| Compound | Space group | Case | Theory | Remark | Result |
|---|---|---|---|---|---|
| amorphous TiO<sub>2</sub> with 4.1 OH/nm² | - | reaction Ru(tmm)(CO)3 → Ru(tmm)(CO)2* + CO (Ru(tmm)(CO)3 = tricarbonyl(trimethylenemethane)ruthenium) at a full inhibitor layer of acetylacetone (enol) (bound by Hacac + OH* → C5H7O2* + H2O; 2.0 per nm²), 1.46 nm² supercell, gas pressure 10 Pa | transition-state theory on rev-vdW-DF2//r2SCAN+rVV10 | not checked against measurements; an unconfirmed saddle; one patch of a glass that a learned potential made; with estimated vibrations | log10 of the rate constant from the adsorbed state in s⁻¹ at 250 °C -7.5 |
| heavily In-doped Si<sub>3</sub>Ge (P-4m2) with 1.04% substitution on the Si sublattice (3.8×10²⁰ cm⁻³) | - | ordered alloy, periodic array of neutral dopants, site beside 2 Si and 2 Ge, at the undoped r2SCAN lattice, site symmetry mm2, no spin-orbit coupling | TASK on r2SCAN geometries | not checked against measurements; another form is close in energy, and other methods may prefer it | doped-to-undoped band velocity ratio at the Fermi surface, corrected for supercell band folding 0.91; Fermi-surface spectral weight of the unfolded band 75 %; In-projected weight of the band at E<sub>F</sub> 6.8 %; contribution of the replaced host atom to the band at the Fermi surface before doping 0.7 % |
| gaseous ClF5 | - | name: chlorine pentafluoride | ωB97M-V//ωB97X-D3(BJ) | - | F(2p) character of the hole left by vertical ionisation 69 %; Cl(3p) character of the hole left by vertical ionisation 15 %; Cl(3s) character of the hole left by vertical ionisation 12 %; RMS radius of the orbital vacated by vertical ionization 1.6 Å |
| SiH<sub>2</sub> adsorbate on the Co/Si-terminated CoSi(100) slab with a pre-existing Si adlayer of 12.8 atoms nm⁻² | - | supercell area of 1.17 nm² | optB88-vdW//rev-vdW-DF2 | the same calculation in rev-vdW-DF2 missed its lab check on clean surfaces | formation energy w.r.t. SiH<sub>4</sub>(g) + H<sub>2</sub>(g) -0.32 eV; change in adsorption energy relative to the clean surface (positive = weaker binding) 0.43 eV |
| polar orthorhombic HfO<sub>2</sub> (space group Pca2_1) with 3.12% of the cations replaced by Lu and 3.12% by Ta | - | zero stress, single Hf<sub>30</sub>LuTaO<sub>64</sub> SQS, homogeneous polarization switching via the tetragonal phase | LDA | the same calculation in r2SCAN+rVV10 missed its lab check; real films switch at far lower fields | forward-switching intrinsic E<sub>c</sub>, from the steepest gradient of the energy–polarization path 18.6 MV/cm; E<sub>c</sub>,int from the path's maximum slope, backward direction 18.7 MV/cm |
| amorphous SiO2 with 4.1 OH per nm² | - | reaction O-H* + BCl3 → O-BCl2* + HCl, 1.45 nm² cell, gas at 10 Pa | transition-state theory on HSE06-D3(BJ)//r2SCAN+rVV10 | r2SCAN+rVV10 missed its lab check on sticking probabilities; one patch of a glass that a learned potential made; the slab has a lower form | Arrhenius activation energy of the reaction from the adsorbed state at 250 °C 0.34 eV; log10 of the rate constant from the adsorbed state in s⁻¹ at 250 °C 9.7; lg(k<sub>rev</sub>/s⁻¹), T = 250 °C 8.5; log10 γ (γ = reaction probability per collision) at 250 °C -0.2 |
| Ta | Im-3m | Ge on Ta's site at the coherent twin boundary on (112), after sliding sideways from the ideal structure | RPBE on r2SCAN geometries | not checked against measurements | ΔE<sub>seg</sub> (site adjacent to the fault plane, nearest position, negative = segregation favored) -0.138 eV |
| wet-chemical oxidation of SiGe by aqueous H<sub>2</sub>O<sub>2</sub> as modeled at the Si-Si bond of the Si(GeH<sub>3</sub>)<sub>2</sub>(OH)-SiH<sub>3</sub> cluster | - | 3 addl. explicit H2O, 1 M etchant, alt. path (not lowest found), stepwise oxidation | ωB97M-V/SMD//B3LYP-D4 | this method missed its lab check | maximum Gibbs energy rise from the reactants or any minimum to a later transition state at 25 °C 118.4 kJ mol⁻¹ |
| α-gallium(III) nitride | - | F–vacancy defect pair (F<sub>i</sub>–V<sub>Ga</sub>), charge -1, spin 1/2, about C1 symmetry, nucleus: Ga with 4 N at 1.91 to 1.96 Å, 1.91 Å from the atom with the most spin | HSE | - | e²qQ/h for ⁶⁹Ga 15.0 MHz; η<sub>EFG</sub> 0.26; ∫(ρ↑ − ρ↓) dV over the atom's Voronoi cell -0.005 electrons; atomic s spin population ρ<sub>s</sub> (PAW sphere) -0.006 electrons; N<sub>p</sub>↑ − N<sub>p</sub>↓ in the atom's PAW sphere -0.012 electrons; N<sub>d</sub>↑ − N<sub>d</sub>↓ in the atom's PAW sphere 0.009 electrons |
| gas-phase ion-pair formation e⁻ + AsH2(iPr) → AsH(iPr)⁺ (rearranged) + H⁻ + e⁻ | - | - | ωB97M-V//ωB97X-D3(BJ) | not checked against measurements | thermodynamic threshold (T = 0 K) 10.03 eV |
| the gas-phase ligand exchange SiH2Cl2 + Zn(C2H5)2 → SiHCl2CH2CH3 + ZnH(C2H5) | - | - | ωB97M-V//ωB97X-D3(BJ) | not checked against measurements | H(products) − H(reactants) at 298 K -46.7 kJ mol⁻¹; ΔG of reaction at 100 °C and 1 bar -43.9 kJ mol⁻¹; ΔG of reaction at 200 °C and 1 bar -43.8 kJ mol⁻¹; ΔG of reaction at 300 °C and 1 bar -43.8 kJ mol⁻¹; ΔG of reaction at 400 °C and 1 bar -43.9 kJ mol⁻¹ |
| gaseous ZrCl3⁻ | - | singlet, anion of: zirconium trichloride | ωB97X-D3(BJ) | a ground state's spin is unsure | Zr Hirshfeld charge 0.01 e; net charge on each Cl atom from Hirshfeld population analysis -0.34 e |